First-principles data

compound; case; functional; remark; result
amorphous WO3 with 4.1 OH per nm² (a model of tungsten's native oxide), carrying the product of O-H* + Ru(dmpd)2 → O-Ru(dmpd)* + Hdmpd; reaction Ru(dmpd)* + H2 → RuH(dmpd)* + H* (with that H on an atom that held the fragment), 1.46 nm² supercell, gas pressure 10 Pa; transition-state theory on optB88-vdW//r2SCAN+rVV10; "not checked against measurements; an unconfirmed saddle; one patch of a glass that a learned potential made; the path was followed in a higher electronic state; the precursor's own reaction is doubtful; with estimated vibrations"; log10 of the rate constant of the reaction from the adsorbed state in s⁻¹ (250 °C) -2.0
amorphous Ta2O5 with 4.7 OH nm⁻² after the reaction O-H* + MoOCl4 → O-MoOCl3* + HCl; reaction MoOCl3* + H2 → MoHCl3(OH)*, 1.27 nm² of surface per supercell; HSE06-D3(BJ)//r2SCAN+rVV10; "not checked against measurements; one patch of a glass that a learned potential made; the precursor's own reaction is doubtful; the slab has a lower form"; "activation barrier (from the adsorbed state) 2.06 eV; transition-state energy (relative to the separated reactants) 1.95 eV; reaction energy (from the separated reactants to the adsorbed products, with the surface annealed) 0.38 eV"
amorphous Al2O3 with no terminating surface groups; reaction Ru(dmbd)(CO)3 → Ru(dmbd)(CO)2* + CO (Ru(dmbd)(CO)3 = tricarbonyl(2,3-dimethylbutadiene)ruthenium), 1.11 nm² of surface per supercell; rev-vdW-DF2//r2SCAN+rVV10; "not checked against measurements; one patch of a glass that a learned potential made"; "reaction energy (from the separated reactants to the adsorbed products) -0.06 eV; reaction energy (from the separated reactants to the separated products) 0.26 eV"
pristine Ru(0001); "bis(ethylcyclopentadienyl)ruthenium adsorbed on a full inhibitor layer of octylphosphonic acid (bound by OctPO3H2 → PC8H18O3* + ½ H2; 5.7 per nm²), 1.57 nm² of surface per supercell"; rev-vdW-DF2//r2SCAN+rVV10; "not checked against measurements; includes a rearrangement of the surface"; molecular adsorption energy (negative if bound) -0.46 eV
disordered RuO2 layer on Ru(0001), with 3.8 OH per nm² (a model of ruthenium's native oxide), carrying the product of O-H* + MoO2Br2 → O-MoO2Br* + HBr; reaction MoO2Br* + H2 → MoHOBr(OH)*, 1.57 nm² supercell, gas pressure 10 Pa; transition-state theory on optB88-vdW//r2SCAN+rVV10; "not checked against measurements; its electronic state is in doubt; one patch of a glass that a learned potential made; with estimated vibrations"; log10 of the rate constant of the reaction from the adsorbed state in s⁻¹ (250 °C) -2.1
pristine Cu(111); "tricarbonyl(trimethylenemethane)ruthenium adsorbed on a full inhibitor layer of butyl(dimethylamino)dimethylsilane (bound by SiMe2(nBu)(NMe2) → SiC8H20N* + ½ H2; 1.3 per nm²), 1.48 nm² supercell, gas pressure 10 Pa"; transition-state theory on r2SCAN+rVV10; "not checked against measurements; with estimated vibrations"; log10 of the equilibrium fractional coverage by the intact molecule, ignoring reactions (250 °C) -7.5
a-HfO2 (6.7 OH/nm²); "reaction O-H* + Hf(NO3)4 → O-Hf(NO3)3* + HNO3 at a full inhibitor layer of (dimethylamino)trimethylsilane (bound by SiMe3(NMe2) + H* → SiC3H9* + C2H7N; 2.5 per nm²), less one molecule per cell,, 1.19 nm² supercell, gas pressure 10 Pa"; transition-state theory on rev-vdW-DF2//r2SCAN+rVV10; "not checked against measurements; from a constrained structure, not a true saddle; one patch of a glass that a learned potential made; the true top may be higher; with estimated vibrations"; "log10 of the net rate per site in s⁻¹, ignoring competing reactions (150 °C) -1.8; log10 of the net rate per site in s⁻¹, ignoring competing reactions (250 °C) -1.0; log10 of the net rate per site in s⁻¹, ignoring competing reactions (350 °C) -1.4"
pristine W(110); "reaction SiH2(NEt2)2 → SiH2(NEt2)* + NEt2* (SiH2(NEt2)2 = bis(diethylamino)silane) at a full inhibitor layer of aniline (bound by aniline → C6H6N* + ½ H2; 2.7 per nm²), 1.48 nm² of surface per supercell"; r2SCAN+rVV10; "not checked against measurements; the inhibitors move aside, over an unknown barrier"; "transition-state energy (relative to the separated reactants) 1.34 eV; activation barrier (from the adsorbed state) 2.22 eV; shift of the transition-state energy by the inhibitor (inhibited less uninhibited surface, each at its best site) 5.00 eV; reaction energy (from the separated reactants to the adsorbed products) 0.86 eV"